Simulation summary

| formula | symmetry | functional | cell volume per atom [A^3/atom] |
|---|---|---|---|
| InYAl4N6 | Cm | DFT (PBEsol) | 12.3 |